Simulation summary

formula & space group & system & functional & remark & result & observed \\
\hline
SbSeI (antimony selenoiodide) & #156 & - & HSE06+D3(BJ) & - & computed band gap 1.55 eV & SbSeI (SbSI type, Pnma): band gap = 1.61 eV \\
MoIrPt & I4mm & - & DFT (PBEsol) & - & elastic Debye temperature 393.2 K & - \\
AlB$_{2}$P$_{3}$ & #156 & 5 GPa & DFT (PBEsol) & doubtful & resistivity from phonons at 300 K (in the basal plane) 85.16 μΩ cm; resistivity from phonons at 300 K (along c) 142.2 μΩ cm; electron-phonon coupling constant λ 0.343; electrons' mean free path at 300 K 5.987 nm & - \\
Cs$_{2}$PbClI$_{4}$Br & #107 & - & r2SCAN meta-GGA & - & computed band gap 0.00 eV & - \\